DFT results

formula	space group	functional	result
CuKO$_2$	Cmcm, no. 63	r2SCAN+U	B$_0$ 41 GPa
rocksaline MgMoN$_2$	-	G₀W₀@r2SCAN (with r2SCAN's spin-orbit coupling added)	computed lowest direct energy gap at the G0W0 level including spin–orbit interaction 2.19 eV; computed G0W0+SOC direct–fundamental gap difference 0.88 eV
AlCOSc	P6$_3$mc, no. 186	HSE	computed direct gap E$_g$^dir 3.47 eV; density ρ 3.59 g/cc; signed distance to the hull of all other phases (positive above) -30 meV per atom
GeI$_2$Sc$_2$	R-3m, no. 166	r2SCAN+D4	shear modulus 17 GPa; modulus of elasticity 42 GPa